Calculated properties

At the PET-OMat, on slabs that it relaxed and DFT didn't level, GaRhF₆ (R3̄, #148) shows a mean surface energy of the equilibrium shape, from slabs that a learned potential alone relaxed of 0.68 J/m², a share of the equilibrium shape on its main form of face, from slabs that a learned potential alone relaxed of 76 %, a flatness of the equilibrium shape, from slabs that a learned potential alone relaxed of 1, an elongation of the equilibrium shape, from slabs that a learned potential alone relaxed of 1.05 and a sphericity of the equilibrium shape, from slabs that a learned potential alone relaxed of 0.88.
According to PET-OMat, on slabs that it relaxed and DFT didn't, MgAl2S4 (I-4) has a mean surface energy of the equilibrium shape, from slabs that a learned potential alone relaxed of 0.59 J/m², a share of the equilibrium shape on its main form of face, from slabs that a learned potential alone relaxed of 57 %, a flatness of the equilibrium shape, from slabs that a learned potential alone relaxed of 1, an elongation of the equilibrium shape, from slabs that a learned potential alone relaxed of 1.16 and a sphericity of the equilibrium shape, from slabs that a learned potential alone relaxed of 0.94.
At the PET-OMat, on slabs that it relaxed and DFT didn't level, Pb2O(SO4) (C2/m) shows a mean surface energy of the equilibrium shape, from slabs that a learned potential alone relaxed of 0.25 J/m², a share of the equilibrium shape on its main form of face, from slabs that a learned potential alone relaxed of 34 %, a flatness of the equilibrium shape, from slabs that a learned potential alone relaxed of 1.23, an elongation of the equilibrium shape, from slabs that a learned potential alone relaxed of 1.11 and a sphericity of the equilibrium shape, from slabs that a learned potential alone relaxed of 0.90.
According to PET-OMat, on slabs that it relaxed and DFT didn't, KBa₂AlTe₄ (I4̄2m, #121) (face: (0 0 1)) has a mean surface energy of the equilibrium shape, from slabs that a learned potential alone relaxed of 0.25 J/m², a share of the equilibrium shape on its main form of face, from slabs that a learned potential alone relaxed of 28 %, a flatness of the equilibrium shape, from slabs that a learned potential alone relaxed of 1.27, an elongation of the equilibrium shape, from slabs that a learned potential alone relaxed of 1, a sphericity of the equilibrium shape, from slabs that a learned potential alone relaxed of 0.96 and a share of the equilibrium shape on {001}, from slabs that a learned potential alone relaxed of 12 %.
According to PET-OMat, on slabs that it relaxed and DFT didn't, dolomite-type BaTi(BO₃)₂ (face: (0 0 1)) has a mean surface energy of the equilibrium shape, from slabs that a learned potential alone relaxed of 0.46 J/m², a share of the equilibrium shape on its main form of face, from slabs that a learned potential alone relaxed of 100 %, a flatness of the equilibrium shape, from slabs that a learned potential alone relaxed of 1.5, an elongation of the equilibrium shape, from slabs that a learned potential alone relaxed of 1, a sphericity of the equilibrium shape, from slabs that a learned potential alone relaxed of 0.78 and a share of the equilibrium shape on {001}, from slabs that a learned potential alone relaxed of 0.0 %.
At the PET-OMat, on slabs that it relaxed and DFT didn't level, double perovskite Ba₂YSbO₆ (Fm3̄m, #225) shows a mean surface energy of the equilibrium shape, from slabs that a learned potential alone relaxed of 1.03 J/m², a share of the equilibrium shape on its main form of face, from slabs that a learned potential alone relaxed of 50 %, a flatness of the equilibrium shape, from slabs that a learned potential alone relaxed of 1, an elongation of the equilibrium shape, from slabs that a learned potential alone relaxed of 1 and a sphericity of the equilibrium shape, from slabs that a learned potential alone relaxed of 0.92.
At the PET-OMat, on slabs that it relaxed and DFT didn't level, ScGeTe (I4/mmm, #139) shows a mean surface energy of the equilibrium shape, from slabs that a learned potential alone relaxed of 0.32 J/m², a share of the equilibrium shape on its main form of face, from slabs that a learned potential alone relaxed of 49 %, a flatness of the equilibrium shape, from slabs that a learned potential alone relaxed of 2.6, an elongation of the equilibrium shape, from slabs that a learned potential alone relaxed of 1 and a sphericity of the equilibrium shape, from slabs that a learned potential alone relaxed of 0.80.
At the PET-OMat, on slabs that it relaxed and DFT didn't level, PbFCl-type NpOCl (face: (0 0 1)) shows a mean surface energy of the equilibrium shape, from slabs that a learned potential alone relaxed of 0.29 J/m², a share of the equilibrium shape on its main form of face, from slabs that a learned potential alone relaxed of 65 %, a flatness of the equilibrium shape, from slabs that a learned potential alone relaxed of 3.81, an elongation of the equilibrium shape, from slabs that a learned potential alone relaxed of 1, a sphericity of the equilibrium shape, from slabs that a learned potential alone relaxed of 0.69 and a share of the equilibrium shape on {001}, from slabs that a learned potential alone relaxed of 65 %.
At the PET-OMat, on slabs that it relaxed and DFT didn't level, Pt₂Ga₃ (P3̄m1, #164) shows a mean surface energy of the equilibrium shape, from slabs that a learned potential alone relaxed of 0.77 J/m², a share of the equilibrium shape on its main form of face, from slabs that a learned potential alone relaxed of 64 %, a flatness of the equilibrium shape, from slabs that a learned potential alone relaxed of 1, an elongation of the equilibrium shape, from slabs that a learned potential alone relaxed of 1.14 and a sphericity of the equilibrium shape, from slabs that a learned potential alone relaxed of 0.90.
According to PET-OMat, on slabs that it relaxed and DFT didn't, kyawthuite (BiSbO4) (C2/c) has a mean surface energy of the equilibrium shape, from slabs that a learned potential alone relaxed of 0.66 J/m², a share of the equilibrium shape on its main form of face, from slabs that a learned potential alone relaxed of 48 %, a flatness of the equilibrium shape, from slabs that a learned potential alone relaxed of 1.01, an elongation of the equilibrium shape, from slabs that a learned potential alone relaxed of 1.12 and a sphericity of the equilibrium shape, from slabs that a learned potential alone relaxed of 0.86.
According to PET-OMat, on slabs that it relaxed and DFT didn't, LaNbO4 (I41/a) has a mean surface energy of the equilibrium shape, from slabs that a learned potential alone relaxed of 0.76 J/m², a share of the equilibrium shape on its main form of face, from slabs that a learned potential alone relaxed of 36 %, a flatness of the equilibrium shape, from slabs that a learned potential alone relaxed of 1.29, an elongation of the equilibrium shape, from slabs that a learned potential alone relaxed of 1 and a sphericity of the equilibrium shape, from slabs that a learned potential alone relaxed of 0.94.
At the PET-OMat, on slabs that it relaxed and DFT didn't level, SrCdOS (P6₃mc, #186) shows a mean surface energy of the equilibrium shape, from slabs that a learned potential alone relaxed of 0.57 J/m², a share of the equilibrium shape on its main form of face, from slabs that a learned potential alone relaxed of 62 %, a flatness of the equilibrium shape, from slabs that a learned potential alone relaxed of 1, an elongation of the equilibrium shape, from slabs that a learned potential alone relaxed of 2.25 and a sphericity of the equilibrium shape, from slabs that a learned potential alone relaxed of 0.87.
At the PET-OMat, on slabs that it relaxed and DFT didn't level, SrBi₂O₆ (P3̄1m, #162) shows a mean surface energy of the equilibrium shape, from slabs that a learned potential alone relaxed of 0.67 J/m², a share of the equilibrium shape on its main form of face, from slabs that a learned potential alone relaxed of 40 %, a flatness of the equilibrium shape, from slabs that a learned potential alone relaxed of 1.23, an elongation of the equilibrium shape, from slabs that a learned potential alone relaxed of 1 and a sphericity of the equilibrium shape, from slabs that a learned potential alone relaxed of 0.97.
According to PET-OMat, on slabs that it relaxed and DFT didn't, AcS (Fm3̄m, #225) has a mean surface energy of the equilibrium shape, from slabs that a learned potential alone relaxed of 0.47 J/m², a share of the equilibrium shape on its main form of face, from slabs that a learned potential alone relaxed of 100 %, a flatness of the equilibrium shape, from slabs that a learned potential alone relaxed of 1, an elongation of the equilibrium shape, from slabs that a learned potential alone relaxed of 1 and a sphericity of the equilibrium shape, from slabs that a learned potential alone relaxed of 0.81.
According to PET-OMat, on slabs that it relaxed and DFT didn't, GdNpO₄ (P4/mmm, #123) has a mean surface energy of the equilibrium shape, from slabs that a learned potential alone relaxed of 0.57 J/m², a share of the equilibrium shape on its main form of face, from slabs that a learned potential alone relaxed of 100 %, a flatness of the equilibrium shape, from slabs that a learned potential alone relaxed of 1, an elongation of the equilibrium shape, from slabs that a learned potential alone relaxed of 1.01 and a sphericity of the equilibrium shape, from slabs that a learned potential alone relaxed of 0.85.
According to PET-OMat, on slabs that it relaxed and DFT didn't, UAsTe (P4/nmm, #129) (face: (0 0 1)) has a mean surface energy of the equilibrium shape, from slabs that a learned potential alone relaxed of 0.40 J/m², a share of the equilibrium shape on its main form of face, from slabs that a learned potential alone relaxed of 58 %, a flatness of the equilibrium shape, from slabs that a learned potential alone relaxed of 3.44, an elongation of the equilibrium shape, from slabs that a learned potential alone relaxed of 1, a sphericity of the equilibrium shape, from slabs that a learned potential alone relaxed of 0.74 and a share of the equilibrium shape on {001}, from slabs that a learned potential alone relaxed of 58 %.
According to PET-OMat, on slabs that it relaxed and DFT didn't, NaTaN₂ (R3̄m, #166) has a mean surface energy of the equilibrium shape, from slabs that a learned potential alone relaxed of 0.76 J/m², a share of the equilibrium shape on its main form of face, from slabs that a learned potential alone relaxed of 92 %, a flatness of the equilibrium shape, from slabs that a learned potential alone relaxed of 1.04, an elongation of the equilibrium shape, from slabs that a learned potential alone relaxed of 1 and a sphericity of the equilibrium shape, from slabs that a learned potential alone relaxed of 0.83.
At the PET-OMat, on slabs that it relaxed and DFT didn't level, TlGaF₆ (R3̄, #148) shows a mean surface energy of the equilibrium shape, from slabs that a learned potential alone relaxed of 0.52 J/m², a share of the equilibrium shape on its main form of face, from slabs that a learned potential alone relaxed of 32 %, a flatness of the equilibrium shape, from slabs that a learned potential alone relaxed of 1, an elongation of the equilibrium shape, from slabs that a learned potential alone relaxed of 1.08 and a sphericity of the equilibrium shape, from slabs that a learned potential alone relaxed of 0.95.
According to PET-OMat, on slabs that it relaxed and DFT didn't, RbTa(BO₃)₂ (R3̄, #148) has a mean surface energy of the equilibrium shape, from slabs that a learned potential alone relaxed of 0.51 J/m², a share of the equilibrium shape on its main form of face, from slabs that a learned potential alone relaxed of 52 %, a flatness of the equilibrium shape, from slabs that a learned potential alone relaxed of 3.33, an elongation of the equilibrium shape, from slabs that a learned potential alone relaxed of 1 and a sphericity of the equilibrium shape, from slabs that a learned potential alone relaxed of 0.73.